With our DFT code (PBE), we obtain for Ag(100)|NiO|MgO at +1% strain a WF of 3.44 eV, an ordering energy of 153 meV, a film stress of 4.42 N/m and a work of separation W$_{sep}$ of 0.815 J m⁻².
Calculations on Ag(100)|NiO|NiO|NiO at +1.2% strain with VASP (PBE+U) yield a WF of 3.57 eV, an ordering energy of 57.2 meV and a work of separation W$_{sep}$ of 0.473 J m⁻².